Calculated properties

V_O with added F near the a-HfO2/a-SiO2 interface, d_int = 5.5 Å (in a-HfO2, from interface #1) by HISS (remark: one site in one model; shallow levels aren't counted) → most stable charge state over the full EF range of the a-HfO2 bandgap 1 e